Calculated properties

1. Y2Se3 [C2/m, monoclinic]: r2SCAN heat of formation -2.19 eV/atom
2. Pb2O3 [R-3, rhombohedral]: DD-r2SCANH with spin-orbit coupling calculated band gap 3.07 eV
3. Y2Si2O7 [P2/c, monoclinic]: HSE06 calculated band gap 7.01 eV
4. PbIn16Se7S16 [C2]: HSE06 volume per atom 31.5 Å^3/atom
5. Mg11GdSi12O35N [Pm, monoclinic]: r2SCAN heat of formation -2.77 eV/atom
6. α-BiB3O6 [C2]: r2SCAN average electron effective mass 0.99 m_0
7. CsRuIrGeAs [Imm2]: r2SCAN bulk modulus 43 GPa
8. Ru3Ba16O20 [Immm, orthorhombic], (001) slab, slab: large: learned potential, on a structure that it relaxed and DFT didn't hydrogen adsorption energy predicted by a machine-learning interatomic potential on a structure optimised by the potential rather than by DFT -0.25 eV, ML-potential ΔE_ads(CO) on the ML-relaxed, not DFT-relaxed, structure -0.23 eV, E_ads(H) − E_ads(CO) (ML potential energies and geometry, not DFT-relaxed) -0.02 eV